Ga3Se2S (C2/m) was studied in r²SCAN+rVV10, where its bulk modulus B0 equals 30 GPa. Within DFT-HSE06, Sr6AuAl7O16 (I-42d) is found to have a calculated min. direct gap of 3.53 eV. Li2HfPd2Ag (P4/mmm) was studied in DFT-r2SCAN, where its volume equals 15.8 A^3/atom. Within DFT-r2SCAN, Ca4Nd2Sn2CO (P4/mmm) (remark: 4f levels left out) is found to have a calculated band gap of 0.00 eV. Within DFT-r2SCAN, α-Ta5Si3 (I4/mcm) is found to have a bulk modulus B0 of 230 GPa. InMoO3 (R3c) was studied in r²SCAN+U, at 0 K, by one route, where its spontaneous polarization equals 72.3 μC/cm2. LiVO3 (R3c) was studied in DFT-r2SCAN, where its volume equals 9.4 A^3/atom. A (10-13)-oriented surface of HoMg2S3 (P-3m1) was studied in r²SCAN+rVV10, where its γ_surf equals 0.85 J/m^2. Within DFT-r2SCAN, KHg2 (Imma) is found to have a resistivity ρ at 300 K of 56.7 micro-ohm cm. IrTe3 (Pnnm) was studied in r²SCAN+rVV10, where its formation enthalpy equals -0.28 eV per atom. Within r²SCAN+rVV10, the (110) surface of Zn4In15GaO4N16 (P1) is found to have a γ_surf of 1.46 J/m^2. Within r²SCAN+U, K2FeAlO4 (I-4) is found to have a volume of 15.1 A^3/atom. Within r²SCAN+U, FePt2SbO8 (Cmmm) is found to have a max. atomic moment of 3.98 Bohr magnetons, a μ_0M_s of 0.00 T and a ferromagnetic stabilization energy relative to the lowest competing magnetic order of -24 meV per magnetic atom. Al2TeO6 (P42/mnm) (temperature: 300) was studied in Boltzmann equation in PET-MAD, on a structure that the potential relaxed and DFT didn't, where its off-diagonal fraction κOD/κL at room temperature (phonon Boltzmann transport, MLFF) equals 1.43 %, its relative contribution of four-phonon processes to the scattering of heat-carrying modes at room temperature, from the Boltzmann transport equation with a machine-learned potential equals 2.0 %, its κ-weighted median phonon MFP (MLIP, BTE, 300 K) equals 84.9 nm, its lattice thermal conductivity along the a axis at room temperature from the Boltzmann transport equation with a machine learning interatomic potential equals 28.63 W/mK, its BTE-calculated LTC along the b axis at room temperature using a machine-learning force field (MLFF) equals 28.63 W/mK and its κL along c at room temperature (MLIP-BTE) equals 35.26 W/mK. NaSn6As7 (R-3) was studied in DFT-r2SCAN, where its crystallographic density Dx equals 6.32 g/cm3, its energy relative to competing phases equals 67 meV/atom, its cohesive energy equals 3.00 eV per atom and its density of states at the Fermi level equals 0.27 per eV per atom. Within DFT-r2SCAN, AgBe3AlO5 (R-3m) is found to have a formation enthalpy of -2.64 eV per atom.